Crystal	System	Theory	Remark	Result
gaseous OsI2⁺	sextet, cation of: osmium diiodide	ωB97M-V//ωB97X-D3(BJ)	the doublet is spin-contaminated, so the true gap may differ much	sextet-to-doublet electronic energy change 0.63 eV
gaseous Mo(CO)(PMe3)⁺	sextet, cation of: carbonyl(trimethylphosphine)molybdenum	r2SCAN-D4//ωB97X-D3(BJ)	the doublet is spin-contaminated, so the true gap may differ much	sextet-to-doublet electronic energy change 0.49 eV
gaseous WCp(CO)	name: carbonyl(cyclopentadienyl)tungsten	B2GP-PLYP-D3(BJ)//ωB97X-D3(BJ)	a ground state's spin is unsure	sextet-to-doublet electronic energy change -0.29 eV; electronic spin-state splitting E_quartet − E_sextet 0.20 eV
gaseous OsO⁺	sextet, cation of: osmium monoxide	ωB97M-V//ωB97X-D3(BJ)	the doublet is spin-contaminated, so the true gap may differ much; a ground state's spin is unsure	sextet-to-doublet electronic energy change 0.08 eV